When the reaction Ir(EtCp)(chd)(g) + 69/2 O3(g) → Ir(s) + 13 CO2(g) + 69/2 O2(g) + 17/2 H2O(g) (chd: 1,3-cyclohexadiene) is calculated with optB88-vdW//rev-vdW-DF2 (remark: this method missed its lab check, putting depositions too far uphill), the electronic reaction energy is -119.19 eV, the reaction free energy with each gas at 1 bar (200 °C) is -132.91 eV, the reaction free energy with each gas at 1 bar (300 °C) is -135.89 eV and the reaction free energy with each gas at 1 bar (400 °C) is -138.80 eV.
When the reaction MoF$_{5}$(g) + 5/2 H$_{2}$O(g) → Mo(s) + 5/4 O$_{2}$(g) + 5 HF(g) is calculated with RPBE//rev-vdW-DF2 (remark: this method missed its lab check, putting depositions too far uphill), the electronic reaction energy is 6.57 eV, the reaction free energy with each gas at 1 bar (200 °C) is 4.85 eV, the reaction free energy with each gas at 1 bar (300 °C) is 4.52 eV and the reaction free energy with each gas at 1 bar (400 °C) is 4.19 eV.
When the reaction 2 RuAl(s) + Ru(dmbd)(CO)3(g) → Al2O3(s) + 3 Ru(s) + 13/2 C(s) + 5/2 CH4(g) (dmbd: 2,3-dimethylbutadiene) is calculated with rev-vdW-DF2 (remark: this method missed its lab check, putting depositions too far uphill), the electronic reaction energy is -11.06 eV, the reaction free energy with each gas at 1 bar (200 °C) is -11.17 eV, the reaction free energy with each gas at 1 bar (300 °C) is -11.17 eV and the reaction free energy with each gas at 1 bar (400 °C) is -11.16 eV.
When the reaction Ru(acac)3(g) + 9 O2(g) → Ru(s) + 9 CO2(g) + 6 CO(g) + 21/2 H2(g) (acac: acetylacetonate) is calculated with r2SCAN+rVV10//rev-vdW-DF2 (remark: this method missed its lab check, putting depositions too far uphill), the electronic reaction energy is -24.29 eV, the reaction free energy with each gas at 1 bar (200 °C) is -36.29 eV, the reaction free energy with each gas at 1 bar (300 °C) is -38.33 eV and the reaction free energy with each gas at 1 bar (400 °C) is -40.38 eV.
We ran r2SCAN+rVV10//rev-vdW-DF2 on the reaction RhCp(CO)2(g) + 10 HCOOH(g) → Rh(s) + 17 CO(g) + 15/2 H2(g) + 5 H2O(g) (remark: this method missed its lab check, putting depositions too far uphill) and found that its electronic reaction energy is 18.22 eV, its reaction free energy with each gas at 1 bar (200 °C) is 3.24 eV, its reaction free energy with each gas at 1 bar (300 °C) is 0.63 eV and its reaction free energy with each gas at 1 bar (400 °C) is -1.98 eV.
We ran rev-vdW-DF2 on the reaction WOCl4(g) + 5 SiH2I2(g) → WSi2(s) + 2 SiCl2(g) + SiO(g) + 10 HI(g) (remark: this method missed its lab check, putting depositions too far uphill) and found that its electronic reaction energy is 7.56 eV, its reaction free energy with each gas at 1 bar (200 °C) is 2.67 eV, its reaction free energy with each gas at 1 bar (300 °C) is 1.77 eV and its reaction free energy with each gas at 1 bar (400 °C) is 0.86 eV.
When the reaction Ta((CH3)3CN)(N(CH3)2)3(g) + 2 SiCl4(g) + 1/2 H2(g) → TaSi2(s) + CH3C(CH2)CH3(g) + 2 CH3NCH2(g) + 2 HCN(g) + 8 HCl(g) is calculated with optB88-vdW//rev-vdW-DF2 (remark: this method missed its lab check, putting depositions too far uphill), the electronic reaction energy is 13.32 eV, the reaction free energy with each gas at 1 bar (200 °C) is 5.48 eV, the reaction free energy with each gas at 1 bar (300 °C) is 4.07 eV and the reaction free energy with each gas at 1 bar (400 °C) is 2.65 eV.
When the reaction Ir(acac)3(g) → Ir(s) + 27/4 C(s) + 3 CO2(g) + 21/4 CH4(g) (acac: acetylacetonate) is calculated with r2SCAN+rVV10//rev-vdW-DF2 (remark: this method missed its lab check, putting depositions too far uphill), the electronic reaction energy is -4.52 eV, the reaction free energy with each gas at 1 bar (200 °C) is -9.65 eV, the reaction free energy with each gas at 1 bar (300 °C) is -10.61 eV and the reaction free energy with each gas at 1 bar (400 °C) is -11.55 eV.
When the reaction IrH(PF3)4(g) + SiH3CH3(g) → IrSi(s) + 4 PF3(g) + 3/2 H2(g) + CH4(g) is calculated with r2SCAN+rVV10//rev-vdW-DF2 (remark: this method missed its lab check, putting depositions too far uphill), the electronic reaction energy is 1.16 eV, the reaction free energy with each gas at 1 bar (200 °C) is -2.16 eV, the reaction free energy with each gas at 1 bar (300 °C) is -2.79 eV and the reaction free energy with each gas at 1 bar (400 °C) is -3.42 eV.
We ran RPBE//rev-vdW-DF2 on the reaction MoBr4(g) + 4/3 Si3H8(g) → MoSi2(s) + 2 SiBr2(g) + 16/3 H2(g) (remark: this method missed its lab check, putting depositions too far uphill) and found that its electronic reaction energy is -0.89 eV, its reaction free energy with each gas at 1 bar (200 °C) is -3.69 eV, its reaction free energy with each gas at 1 bar (300 °C) is -4.21 eV and its reaction free energy with each gas at 1 bar (400 °C) is -4.73 eV.
When the reaction 1/2 [NiCl2]2(g) + Si3H8(g) → NiSi2(s) + SiCl2(g) + 4 H2(g) is calculated with r2SCAN+rVV10//rev-vdW-DF2 (remark: this method missed its lab check, putting depositions too far uphill), the electronic reaction energy is -2.05 eV, the reaction free energy with each gas at 1 bar (200 °C) is -3.84 eV, the reaction free energy with each gas at 1 bar (300 °C) is -4.17 eV and the reaction free energy with each gas at 1 bar (400 °C) is -4.50 eV.
We ran optB88-vdW//rev-vdW-DF2 on the reaction Sc(N(CH3)2)3(g) + 3 Al(CH3)3(g) + 3 H2(g) → Al3Sc(s) + 3 HCN(g) + 12 CH4(g) (remark: this method missed its lab check, putting depositions too far uphill) and found that its electronic reaction energy is -2.66 eV, its reaction free energy with each gas at 1 bar (200 °C) is -6.86 eV, its reaction free energy with each gas at 1 bar (300 °C) is -7.75 eV and its reaction free energy with each gas at 1 bar (400 °C) is -8.60 eV.